Task: estimate the r2SCAN result for Bi3PtO7 (space group C2221).
Answer: states at the Fermi level 0.30 per eV per atom

Task: estimate the r2SCAN+rVV10 result for NaPbYBr6 (space group P-31c, no. 163).
Answer: nearest neighbours (Y–Br) 2.80 Å, nearest neighbours (Na–Br) 2.90 Å and nearest neighbours (Pb–Br) 3.02 Å

Q: What does r2SCAN give for TaVPt14 (space group P4/mmm, no. 123)?
A: The nearest neighbours (V–Pt) is 2.73 Å, the nearest neighbours (Pt–Pt) is 2.74 Å and the nearest neighbours (Ta–Pt) is 2.74 Å.

Task: estimate the r2SCAN result for Pd3Au2Sn2 (space group C2/m, no. 12).
Answer: states at the Fermi level 0.35 per eV per atom

Task: estimate the r2SCAN+rVV10 result for LiLaBi2 (space group P4/nmm).
Answer: interband ε2 (3 eV) 16 and interband ε2 (5 eV) 7.6

Q: What does r2SCAN give for Sc2NbCo2 (space group Immm, no. 71)?
A: The quadrupole coupling size (Nb) is 62.6 MHz, the highest NQR line (Nb) is 9.75 MHz, the field gradient Vzz (Co) is 0.64 ×10²¹ V/m², the field gradient's asymmetry (Co) is 0.82, the quadrupole coupling size (Co) is 6.48 MHz and the highest NQR line (Co) is 1.29 MHz.

Q: What does r2SCAN give for TaZnGa (space group Amm2, no. 38)?
A: The states at the Fermi level per eV per atom of its element (Ta 5d) is 0.42, the states at the Fermi level per eV per atom of its element (Zn 3d) is 0.010, the states at the Fermi level per eV per atom of its element (Ga 4s) is 0.007 and the states at the Fermi level per eV per atom of its element (Ga 4p) is 0.080.

Q: What does r2SCAN give for SnTc(PO4)2 (space group C2/m, no. 12)?
A: The mean electron mass is 5.10 electron masses.